DFT results

Q: What does DFT-PBEsol give for lead tin titanium oxide (Pb$_2$SnTiO$_6$) (Fm-3m, #225)?
A: The lowest zone-centre optic mode frequency (negative when imaginary) is -139.2 cm⁻¹.

Q: What does DFT-PBE give for Fe$_5$Co$_2$PdNi$_2$ intermetallic (P4/mmm, #123) (P = 6 GPa)?
A: The unit-cell edge length a is 2.949 Å, the cell parameter along the c axis is 13.47 Å, the ρ$_{calc}$ is 8.799 g cm⁻³, the average nearest-neighbor distance ⟨d$_{NN}$⟩ is 2.460 Å, the distance from palladium to the closest atom in its first coordination shell is 2.618 Å and the first-shell Pd bond distance (max.) is 2.949 Å.

Task: estimate the RPBE result for a two-dimensional crystal of Ni$_2$PClBr$_2$ (uniaxial strain ε$_{yy}$ = -3%, y in-plane and ⊥ shortest lattice vector).
Answer: net spin moment 0.19 Bohr magnetons per atom

Q: What does DFT (LDA) give for IrCo$_5$ intermetallic (C2/m, #12) (uniaxial strain ε = +1.5% along [100])?
A: The density of states N(E) averaged over approximately E$_F$ ± 0.2 eV is 1.473 states/eV per atom, the spin polarization around the Fermi energy is -25.79 % and the max. atomic spin moment m$_s$ is 1.711 Bohr magnetons.

Task: estimate the SevenNet-0+D3(BJ) (machine-learned potential) result for Hf$_4$N$_4$SO (Cm, #8).
Answer: incompressibility 23 GPa

Q: What does WC give for ordered HfSe$_{1.2}$Te$_{0.8}$ (P3m1, #156)?
A: The calculated electronic band gap is 0.00 eV.

Task: estimate the DFT-PBEsol result for platinum indium antimonide (Pt$_6$InSb) (P4/mmm, #123).
Answer: density of states N(E) averaged over approximately E$_F$ ± 0.2 eV 0.375 states/eV per atom

Task: estimate the DFT-PBE result for Li$_2$MgSiGe$_2$ (R3m, #160).
Answer: volume 19.0 Å^3/atom